Calculated properties

tetragonal HfFeBC [P4/nmm, tetragonal] (+4.5% biaxial strain in the (001) plane, other dimensions held) was studied in r²SCAN (remark: not the ground state), where its net moment equals 0.46 μB per atom.
Within HSEsol, trigonal Hf$_6$PdSn intermetallic [P3, trigonal] (on the lattice of Ti6PdSn) is found to have a calculated band gap of 0.00 eV.
Within HSE, cubic YGaCl$_6$ (yttrium gallium chloride) [Fm$\bar{3}$m, cubic] is found to have an energy of formation of -1.66 eV per atom.
Within DD-r²SCANH, tetragonal Na$_2$PbSiSe$_4$ [I$\bar{4}$2m, tetragonal] is found to have an onset of strong absorption (10 per μm) of 2.694 eV, a reflectance at 589 nm of 19.93 %, a refractive index at 589 nm of 2.613, an extinction coefficient at 589 nm of 0.000, a refractive index at 193 nm of 1.928 and an extinction coefficient at 193 nm of 1.693.
Within r²SCAN, Ni2CuSn [P4/mmm] is found to have a density of 9.610 g/cm³, a mean distance to the nearest neighbour of 2.617 Å, a lattice constant a of 3.784 Å, a lattice constant c of 3.616 Å and a mean distance from the Ni site to its 12 nearest neighbours of 2.637 Å.
monoclinic C$_5$FeO$_5$ [C2/c, monoclinic] (at 6 GPa) was studied in N12-SX, where its calculated smallest direct gap equals 4.710 eV.
Within GGA-PBEsol, tetragonal ordered Ba$_{0.75}$Sr$_{0.25}$Mg [P4/mmm, tetragonal] (-1.5% uniaxial strain along [001]) (remark: doubtful) is found to have an energy relative to the unstrained cell of 0.061 meV/atom.
trigonal RbAlBiH (rubidium aluminum bismuth hydride) [P3m1, trigonal] was studied in SG4, where its elastic Debye temperature equals 189.6 K.
trigonal PdAu$_3$Ga$_6$ intermetallic [P3m1, trigonal] was studied in GGA-PBEsol, where its density of states within about 0.2 eV of the Fermi level equals 0.315 states/eV per atom.
Within r²SCAN, rhombohedral KScBi$_2$O$_6$ (potassium scandium bismuth oxide) [R3, rhombohedral] is found to have a bulk modulus of 107 GPa.
Within PBEsol+U, GeMg3O4 [R-3m] (remark: doubtful) is found to have a hole mass (harmonic mean over directions) of 3.574 m_e.
rhombohedral Pb$_7$SSe$_5$Te [R3m, rhombohedral] was studied in r²SCAN, where its volume equals 29.8 Å³ per atom.